According to r²SCAN+rVV10, a 6-atom Re cluster on graphene (lowest flat-lying form) has a minimum Re–Re distance within the cluster of 2.23 Å, a minimum distance to surface C atoms of 2.10 Å, a Q_Bader of the cluster of 1.66 e, a net spin magnetization of the cluster by Hirshfeld partitioning of 1.6 Bohr magnetons and a binding energy of the cluster to the surface, relative to the free cluster in the same frozen geometry (positive if bound) of 2.44 eV.

At the a mean-field microkinetic model on RPBE//rev-vdW-DF2 (worse than guessing on published processes) level, thermal atomic layer deposition of NiSi2 from Ni(CH2CHCH2)2, followed by Si2Cl6 and then H2, on the Si-terminated NiSi2(111) surface (doses: 10 Pa for 2 s then 100 Pa for 10 s then 100 Pa for 10 s, with 5 s purges) (remark: this model missed its lab check; growth from the precursor alone may be false; the model has no sink for the precursor's carbon, so any that stays limits growth; saturation is unsure, as dense layers rebuild the surface; unlimited, CVD-like growth from an endless supply of gas, off the film's composition, with solid C favoured) shows a net per-cycle Ni growth at 300 °C of 12 atoms/nm² and a net per-cycle Si growth at 300 °C of 0.00 atoms/nm².

At the RPBE level, Ni impurity at the fcc Cu Σ9 (221)[1-10] symmetric tilt GB (with 1.3 solute atoms per square nanometre) (remark: the same calculation in r2SCAN missed its lab check; the solute's site lies off the boundary plane) shows an E_seg at the most stable site (reference: most stable site in bulk Cu, negative = bound) of 0.00 eV.

According to HSE06, YRhIn in #189 (geometry optimized at the r²SCAN level) has a vF (Fermi-surface average) of 5.08 ×10⁵ m/s.